Calculated properties

Formula, Space group, Case, Method, Remark, Result
adsorbate-free W (110) facet, -, "Al atom (bonded to O and 2 C, and to 2 W of the surface) of intact adsorbed AlMe2(OiPr), adsorbed at a surface density of 0.88 × 10¹⁴ per cm²", r²SCAN ΔSCF on r²SCAN+rVV10 geometries, "its lab check passed, but had no case like this; its calibration, in a metal, may not carry over; at best metastable, as a reacted form is lower", "EB(Al 2p3/2) (EF = 0, calibrated to one experimental line) 72.70 eV"
amorphous In-Ga-Zn oxide (In:Ga:Zn = 3:1:1), -, "O atom (bonded to 2 In and 2 Zn; 3.10 Å from the defect) at an O vacancy holding two H (charge 0; as two H on metals; the missing O was bonded to 3 In and 1 Zn; nearest metals In at 2.1 Å, In at 2.1 Å, Zn at 2.3 Å, In at 2.5 Å and Zn at 2.9 Å)", r2SCAN, not checked against measurements; a learned potential made the glass; with the core hole its sign may differ, initial-state O 1s binding energy relative to the average for oxygen in the defect-free film 0.41 eV; initial-state ΔBE(O 1s) vs. the same atom without the defect 0.06 eV
an O vacancy near the interface of Si4O5N2 on Si(001), -, 0.6 Å into the amorphous Si4O5N2 from interface 1, TASK, one site in one model; shallow levels aren't counted, stable charge state throughout the Si band gap 0.00 e
gaseous ZnI, -, name: zinc monoiodide, binary-encounter-Bethe (BEB) theory on G0W0 levels//ωB97X-D3(BJ), not checked against measurements, total electron-impact ionization cross section at 10 eV 0.363 Å²; total electron-impact ionization cross section at 12 eV 1.54 Å²; total electron-impact ionization cross section at 15 eV 3.33 Å²; total electron-impact ionization cross section at 20 eV 5.45 Å²; total electron-impact ionization cross section at 30 eV 7.91 Å²; total electron-impact ionization cross section at 50 eV 9.22 Å²
baddeleyite (ZrO2), -, "hydrogen-aluminum pair (H_i–Al_Zr), charge +1, spin 1/2, about C1 symmetry, nucleus: Zr with 7 O at 2.02 to 2.33 Å, 2.14 Å from the atom with the most spin", DD-PBE0 on HSE06 geometries, "a lower, rearranged state exists; the isotropic part is numerically unsure by about 3 MHz; the isotropic part lacks core polarization", isotropic component of the ⁹¹Zr hyperfine tensor 12.2 MHz
"Cu on Cu(111) by thermal ALD, Cu(P(CH3)3)Cp/(CH3)3CNH2", -, "doses: 10 Pa for 2 s then 100 Pa for 10 s, with 5 s purges", a mean-field microkinetic model on rev-vdW-DF2 (worse than guessing on published processes), "this model missed its lab check; the precursor already loosens a ligand as it lands; the model has no sink for the precursor's carbon, so any that stays limits growth; no growth of Cu; that may be false, as this functional puts deposition too far uphill", "net GPC (Cu, 100 °C) 0.00 atoms/nm²"
"substrate-free Hf0.5Zr0.5O2 film with a thickness of 8 cation layers, cut parallel to the (101) plane of the polar Pca21 crystal", -, "polar axis c, Hf and Zr in alternate planes, with 1 × (O replaced by N on the positive face and H⁺ added on the negative face) per 37 Å² cell", r²SCAN+rVV10, not checked against measurements, relative change in interlayer spacing from the bulk value for cation layers 1 and 2 (layer 1 at the positive face of the polarisation) -6.9 %; relative change in interlayer spacing from the bulk value for cation layers 2 and 3 (layer 1 at the positive face of the polarisation) 0.2 %; relative change in interlayer spacing from the bulk value for cation layers 3 and 4 (layer 1 at the positive face of the polarisation) 1.4 %; relative change in interlayer spacing from the bulk value for cation layers 4 and 5 (layer 1 at the positive face of the polarisation) 0.2 %
α-Al2O3, R-3c, "Ca on Al's site next to F on O's site, charge +1, spin 1/2, about C1 symmetry, nucleus: F with 2 Al at 1.83 to 1.99 Å and 1 Ca at 2.10 Å, part of the defect, 5.73 Å from the atom with the most spin", DD-PBE0 on HSE06 geometries, -, ¹⁹F isotropic hyperfine interaction A_iso -0.81 MHz; axial component b of the fluorine-19 hyperfine interaction (A∥ = a_iso + 2b) 0.90 MHz; Voronoi atomic spin population ρ 0.000 electrons
the reaction MoO2Br2(g) + 5 Si2Cl6(g) + 2 H2(g) → MoSi2(s) + 1/2 SiBr4(g) + 15/2 SiCl4(g) + 2 H2O(g), -, -, rev-vdW-DF2, "this method missed its lab check, putting depositions too far uphill", electronic energy of reaction -2.62 eV; Gibbs free energy change at 200 °C for gaseous reactants and products each at 1 bar -3.30 eV; Gibbs free energy change at 300 °C for gaseous reactants and products each at 1 bar -3.48 eV; Gibbs free energy change at 400 °C for gaseous reactants and products each at 1 bar -3.64 eV
rutile GeO2, P4_2/mnm, "hydrogen-silicon pair (H_i–Si_Ge), charge +1, Cs symmetry, local vibrational mode: the highest of 4, mainly a stretch of O-H", r2SCAN, -, proportion of the vibrational mode's kinetic energy localised on the hydrogen of the defect 0.94; fractional contribution to the kinetic energy of the mode from one oxygen atom located 0.99 Å from the defect hydrogen 0.06; angle between the c axis and the displacement of the defect H atom 90 degrees
an O vacancy near the interface of amorphous SiO2 on β-Ga2O3(-201), -, "1.7 Å into the β-Ga2O3 from interface 1, at a site bonded to 3 Ga", r2SCAN, one site in one model; a metastable level in HSE06; the same calculation in HSE06 missed its lab check, E(+1/0) − EV(β-Ga2O3) 1.98 eV
"interfacial In dangling bond backed by two P and one O, with Cl added, in Al2O3 on In-terminated InP(001)", -, "interface 2: InP(001)/Al2O3, lower InP face, cation termination, 0.3 Å into InP", r2SCAN, "one site in one model; the defect moves or rebonds away from this site; the site was built around H, so may be tight; a lower structure may be missing; the passivant also bonds to other atoms; not checked against measurements", "E_pass (vs. Cl2 molecules, EF at InP midgap, exothermic if negative) -1.83 eV; passivation reaction energy (negative if exothermic) from HCl, releasing 1/2 H2, Fermi level at mid-gap of InP -0.86 eV"